Calculated properties

Compound, Symmetry, Method, Result
RhMg3Sr, Pm-3m, r²SCAN, unscreened Drude ħω_p 4.64 eV; first (lowest) plasmon energy 9.34 eV; fraction of incident sunlight absorbed by an opaque specimen 49 %; T_vis of a 10 nm film 35 %; average imaginary part of the interband relative permittivity (800–2500 nm) 7.2
Os3Mo, P63/mmc, r²SCAN, average QTAIM charge of Mo 0.96 e; average QTAIM charge of Os -0.32 e
HfNiON, P21/m, r²SCAN, shear modulus μ 66.3 GPa; Young modulus 177 GPa; transverse contraction ratio 0.34; mass density 10.6 g/cm^3; bulk modulus 173 GPa; universal anisotropy factor AU 2.7
AlIn2MgSr, I-4m2, r²SCAN, unscreened Drude ħω_p 4.22 eV; minimum unscreened ħω_p over polarizations 2.75 eV; first (lowest) plasmon energy 11.45 eV; fraction of incident sunlight absorbed by an opaque specimen 42 %; T_vis of a 10 nm film 17 %; hyperbolic window width 0.37 eV
CoRuP, P4/nmm, r²SCAN, average volume of cobalt atoms by Bader partitioning 9.1 Å³; average volume of ruthenium atoms by Bader partitioning 14.2 Å³; average volume of phosphorus atoms by Bader partitioning 12.2 Å³
ordered Zr3In0.75Al0.25, P4/mmm, r²SCAN, average volume of zirconium atoms by Bader partitioning 20.1 Å³; average volume of indium atoms by Bader partitioning 28.5 Å³; average volume of aluminum atoms by Bader partitioning 24.6 Å³
ScNa2Br5, Cmcm, r2SCAN+rVV10, hole eff. mass (c direction) 1.1 m₀; hole effective mass along b 2.4 m₀; mh* (∥ a) 15 m₀
ZnBa3Si3, Imm2, r²SCAN, unscreened Drude ħω_p 1.64 eV; minimum unscreened ħω_p over polarizations 0.34 eV; first (lowest) plasmon energy 10.61 eV; interband absorption edge 0.34 eV; fraction of incident sunlight absorbed by an opaque specimen 58 %; T_vis of a 10 nm film 35 %
Pt4CaSr2Sb3, P-4m2, r²SCAN, interband ε2 at 0.5 eV 35; interband ε2 at 0.75 eV 22; interband ε2 at 1 eV 22; interband ε2 at 1.25 eV 18; interband ε2 at 1.5 eV 14; interband ε2 at 2 eV 9.2
GaMoRh2, P4/mmm, r²SCAN, "color coordinate L* 83; colour parameter a* -2; b* coordinate in CIELAB colour space 4; CIE 1976 a,b chroma 5"
α-ThSi2-type lanthanum digermanide, -, r²SCAN, average volume of lanthanum atoms by Bader partitioning 23.6 Å³; average volume of germanium atoms by Bader partitioning 24.4 Å³
Cs3AtCl2, P-3m1, r2SCAN+rVV10 shifted to the HSE06 gap, zero-frequency electronic refractive index 1.68; electronic contribution to the dielectric constant 2.81; real part of the complex refractive index at 589 nm 1.71; long-wavelength refractive-index anisotropy 0.011; 589 nm birefringence 0.012; Abbe coefficient 29
V2Cr2OF6, Fd-3m, r2SCAN+U, band-gap shift per unit pressure 29.1 meV/GPa; calculated band gap volume deformation potential -3.26 eV; calculated slope of the minimum direct gap vs. ln(V/V0) -3.20 eV; d ln μ/d ln V of the magnetic moment μ 0.09; bulk modulus 112 GPa
AgPt3Sr2Si4, P-4m2, r²SCAN, volume 18.7 Å^3/atom
WNb14Ge, Cmmm, r²SCAN, interband ε2 at 3 eV 19; interband ε2 at 5 eV 17
YScZn2Sn2, P63/mmc, r²SCAN, density of states at the Fermi level with spin-orbit coupling 0.16 per eV per atom